DFT results

| Compound | Symmetry | Method | Result | observed |
|---|---|---|---|---|
| CaV2O4 | P21/m | r2SCAN+U | effective electron mass at 5° to the c direction 2.4 m₀; effective mass of electrons at an angle of 5° to the normal of the (100) plane 24 m₀ | - |
| ScTiZn₂ | Fm-3m | r2SCAN | Sc 3d PDOS at E_F (states/eV/Sc atom) 0.58; Ti 3d PDOS at E_F (states/eV/Ti atom) 0.79; Zn 3d PDOS at E_F (states/eV/Zn atom) 0.010 | - |
| Ag2PbHgBr6 | R3 | r2SCAN+rVV10 | formation energy from the elements -0.6 eV atom⁻¹ | - |
| BaZn₂Ga₂ | I4/mmm | r2SCAN | formation energy from the elements -0.4 eV atom⁻¹ | - |
| KLuFeS₃ | Cm | r2SCAN | net spin moment 0.2 Bohr magnetons per atom | - |
| PuAl₄ | Imma | r2SCAN | shear modulus 59.3 GPa; elastic modulus 142 GPa; Poisson's ratio ν 0.20; density 6.22 g/cc; bulk modulus under hydrostatic loading 77.5 GPa; universal elastic anisotropy (A_U) 0.20 | density 6.02 g/cm³ (UAl4 type, X-ray) |
| BaIrSbO6 | P312 | r2SCAN | net spin moment 0.0 Bohr magnetons per atom | - |
| Gd2Mo3O12 | P-421m | r2SCAN | bandgap pressure coefficient α_P 12.2 meV/GPa; calculated band-gap deformation potential dE_g/d ln V -0.76 eV; calculated dE_g^dir/d ln V -0.67 eV; d ln M/d ln V 0.01; bulk modulus under hydrostatic loading 62.4 GPa | - |
| ZrPtCu | I4mm | r2SCAN | density of states at the Fermi energy 0.38 per eV per atom | - |
| Na₂TaVSe₄ | P-6m2 | r2SCAN | average Bader volume of Na 9.1 Å^3; average Bader volume of Ta 15.2 Å^3; average Bader volume of V 11.1 Å^3; average Bader volume of Se 29.2 Å^3 | - |
| SrLaCu₂Si₂ | P-3m1 | r2SCAN | La quadrupolar coupling magnitude 18.1 MHz; frequency of the uppermost La NQR line 3.89 MHz; principal EFG component V_zz at the Cu site 6.26 ×10²¹ V/m²; asymmetry parameter of the electric field gradient at Cu 0.00; Cu quadrupolar coupling magnitude 33.3 MHz; frequency of the uppermost Cu NQR line 16.6 MHz | - |
| Sc₄MoAl₃ | I4/mmm | r2SCAN | ε_2^inter(0.5 eV) 54; ε_2^inter(0.75 eV) 48; ε_2^inter(1 eV) 29; ε_2^inter(1.25 eV) 16; ε_2^inter(1.5 eV) 14; ε_2^inter(2 eV) 25 | - |
| Ca8PtAg2 | C2/m | r2SCAN | mean Bader effective charge Q_B of Ca 1.14 e; mean Bader effective charge Q_B of Pt -3.57 e; mean Bader effective charge Q_B of Ag -2.76 e | - |
| WCr₈ | I4/mmm | r2SCAN | net spin moment 0.0 Bohr magnetons per atom | - |
| HfZrCu₂Ge₄ | P4mm | r2SCAN | reflectivity (450 nm) 48 %; reflectivity (550 nm) 56 %; reflectivity (633 nm) 53 %; reflectivity (650 nm) 53 % | - |
| GdScGe₂O₇ | C2 | r2SCAN | effective electron mass at 22° to the c direction 0.42 m₀; electron effective mass perpendicular to that direction 0.53 m₀ | - |
| CoMnAlO₄ | P4₁22 | r2SCAN+U | Co magnetic moment -2.50 μB; Mn magnetic moment 3.36 μB | - |
| Dion–Jacobson RbNdTa₂O₇ | P4/mmm | r2SCAN | mean atomic volume 15 Å3/atom | - |
| Na₂HfCl₆ | R-3 | r2SCAN+rVV10 | Hf–Cl nearest-neighbor distance 2.46 Å; Na–Cl nearest-neighbor distance 2.77 Å | - |
| Co₂Ni | Immm | r2SCAN | mean Bader effective charge Q_B of Co 0.08 e; mean Bader effective charge Q_B of Ni -0.15 e | - |
| PF₅ | P6₃/mmc | r2SCAN+rVV10 | stiffness matrix element C11 30.8 GPa; stiffness matrix element C12 10.4 GPa; stiffness matrix element C13 4.1 GPa; stiffness matrix element C33 36.1 GPa; stiffness matrix element C44 3.7 GPa | - |
| Fe₃SnGe₂ | P6/mmm | r2SCAN | iron 3d occupation number per atom 6.8; barycentre of the filled part of the Fe 3d band referenced to the Fermi energy -2.90 eV; tin 5s occupation number per atom 1.5; barycentre of the filled part of the Sn 5s band referenced to the Fermi energy -8.14 eV; tin 5p occupation number per atom 2.7; barycentre of the filled part of the Sn 5p band referenced to the Fermi energy -3.62 eV | - |
| Sr₅Ga₂Al₃Sn | P-6m2 | r2SCAN | tin 5s occupation number per atom 1.7; barycentre of the filled part of the Sn 5s band referenced to the Fermi energy -6.68 eV; tin 5p occupation number per atom 4.2; barycentre of the filled part of the Sn 5p band referenced to the Fermi energy -1.22 eV | - |
| Rb3AcNp2O9 | P-3m1 | r2SCAN | magnitude of m_s(Np) with SOC 0.97 μB | - |
| Ge2ON2 | Imm2 | r2SCAN | electron band mass 0.34 m₀ | - |
| Eu₃Mn₂CmO₈ | Amm2 | r2SCAN+U | Cm magnetic moment 6.32 μB | - |
| Rb₂UO₂S₂ | C2/m | r2SCAN+rVV10 | electron band mass 9.20 m₀ | - |
| LaAu2ZnGa2 | P-3m1 | r2SCAN | zinc 3d occupation number per atom 10; barycentre of the filled part of the Zn 3d band referenced to the Fermi energy -7.68 eV; gallium 4s occupation number per atom 1.3; barycentre of the filled part of the Ga 4s band referenced to the Fermi energy -6.56 eV; gallium 4p occupation number per atom 2.5; barycentre of the filled part of the Ga 4p band referenced to the Fermi energy -3.02 eV | - |
| Fe₂OF₂ | C2/c | r2SCAN+U | B/G ratio 4.34; compressional wave velocity 5.62 km/s; v_t 2.36 km/s; average sound speed v_avg 2.67 km/s; Debye temperature (Θ_D) 349 K; κ_ph,min 1.1 W/m·K | - |
| YZrGa4 | Immm | r2SCAN | yttrium 4d occupation number per atom 2.2; barycentre of the filled part of the Y 4d band referenced to the Fermi energy -2.32 eV; zirconium 4d occupation number per atom 3.0; barycentre of the filled part of the Zr 4d band referenced to the Fermi energy -1.80 eV; gallium 4s occupation number per atom 0.9; barycentre of the filled part of the Ga 4s band referenced to the Fermi energy -7.64 eV | - |
| Ca₂PtB₁₀ | Pbam | r2SCAN | ε_2^inter(0.5 eV) 3.2; ε_2^inter(0.75 eV) 1.6; ε_2^inter(1 eV) 1.3; ε_2^inter(1.25 eV) 2.3; ε_2^inter(1.5 eV) 6.9; ε_2^inter(2 eV) 14 | - |
| HfIr₄Zn₂Ga | P4/mmm | r2SCAN | mean imaginary dielectric constant ε₂ due to interband transitions at wavelengths of 800 to 2500 nm 18 | - |